First-principles data

| Crystal | Symmetry | System | Theory | Traction at a rigid opening displacement of 2.2 Å [GPa] |
|---|---|---|---|---|
| Ru | P63/mmc | cleavage fracture on a (0001) plane decorated with Y_Ru substitutional defects, Y coverage 3.95 atoms nm⁻² or 1 per 4 primitive 1×1 cells, no net cell charge, cleavage through a 2.13 Å interlayer gap | r²SCAN | 7.23 |